{"compound": "V₅S₄", "space_group": "I4/m", "system": "substitutional Sn impurity at the vanadium site (Sn_V) (7-fold site), 1 out of 15", "method": "BLYP", "remark": "doubtful: it includes the strain energy of another functional's geometry", "substitution energy [eV]": 4.88}
{"compound": "Ca4Mg5Sc", "space_group": "P4/mmm", "system": "(110) surface, 5.4 Å film", "method": "PBEsol", "surface energy [J/m2]": 0.67}